Simulation summary

## trigonal MgCdSSe (space group P3m1), (11-20) face, 4.2 Å thick film
DFT (PBE) results
electron affinity: 3.5 eV

## rhombohedral ordered MgS<sub>0.6</sub>Se<sub>0.4</sub> (space group R3m), (11-20) face, 8.2 Å thick film
rSCAN results
calculated band gap: 3.5 eV

## orthorhombic ordered In<sub>0.75</sub>Ga<sub>0.25</sub>P (space group Amm2), neutral missing P atom (v<sub>P</sub>) (next to 1 Ga and 3 In), 32-atom simulation cell, with respect to the elemental phases
r2SCAN+D4+SOC results
remark: doubtful: it includes the strain energy of another functional's geometry
formation energy: 2.9 eV

## orthorhombic ScFeRh (space group Imma)
DFT (PBE) results
magnetic moment: 0.7 μB per atom